Computed values

Crystal & Case & Method & Remark & Result \\
\hline
F-43m AlP with [Be_Al] = 1.5×10²¹ cm⁻³ (6.25% of Al sites) & neutral dopants on a regular lattice, r2SCAN cell of the dopant-free crystal, SOC off & r2SCAN meta-GGA & not checked against measurements & VBM energy of the doped crystal relative to the pristine VBM, after alignment at the host cores 0.158 eV; valence-band-edge spectral weight after doping 98 %; proportion of the VBM wavefunction residing on Be 1.6 %; energy shift of the bottom of the conduction band on doping, with the cores of the host atoms lined up 0.145 eV; unfolded spectral weight of the conduction band minimum 100 %; Be character at the bottom of the conduction band 1.7 % \\
amorphous In-Ga oxide (In:Ga = 1:1) & O atom (bonded to 3 In and 1 Ga at 1.90 to 2.32 Å), defect-free, quenched sample 8 & r2SCAN meta-GGA & such values missed their lab check; a learned potential made the glass & electric quadrupole coupling constant C_Q of the O-17 nucleus -2.84 MHz; EFG tensor asymmetry 0.83 \\
MgO & nearest-neighbor N_O–N_O pair, most favourable atomic arrangement for each defect charge & HSE06 hybrid DFT & the supercell may bias an open shell's anisotropy; not checked against measurements & formation energy change ΔE_form at the VBM for defect charge -1 and a -1.5% hydrostatic change in cell volume 112 meV; formation energy change ΔE_form at the VBM for defect charge -1 and a +1.5% hydrostatic change in cell volume -110 meV; formation energy shift for q = -1 at EF = EV under -2% in-plane biaxial strain on (001), energetically preferred orientation 116 meV; formation energy shift for q = -1 at EF = EV under +2% in-plane biaxial strain on (001), energetically preferred orientation -238 meV; strain-induced shift in formation energy for the lowest-energy defect orientation, uniaxial stress along [110], -1% strain, q = -1, EF = E_VBM -39 meV; strain-induced shift in formation energy for the lowest-energy defect orientation, uniaxial stress along [110], +1% strain, q = -1, EF = E_VBM -129 meV \\
aqueous-phase [RuI2(H2O)4]+ & octahedral coordination, spin doublet & B3LYP-D4/C-PCM with 12 explicit outer waters & - & mean Ru–I bond distance 2.775 Å; mean Ru–O(water) bond distance 2.040 Å; number of H-bonds donated to outer-shell waters 7; count of accepted hydrogen bonds from outer-sphere water 1 \\